(101) face of alpha-cristobalite SiO₂ carrying 4.9 hydroxyls per square nanometre as single silanols, C atom (in C7H9MgO3; bonded to 2 H and 2 C) of the adsorbed product of the step O-Mg(EtCp)* + O3 → O-Mg(EtCpO3)* (earlier: Mg(EtCp)2 binds at O-H and loses EtCp as EtCpH), adsorbed at an areal density of 0.61/nm²; r2SCAN ΔSCF on r2SCAN+rVV10 geometries (remark: not checked against measurements; the product may have lower forms); core-level C 1s binding-energy shift (relative to C bonded to 2 H and 2 C in gaseous Mg(EtCp)2) -0.78 eV; initial-state part of the C 1s shift (relative to C bonded to 2 H and 2 C in gaseous Mg(EtCp)2) -0.14 eV; final-state (screening) part of the C 1s shift (relative to C bonded to 2 H and 2 C in gaseous Mg(EtCp)2) -0.64 eV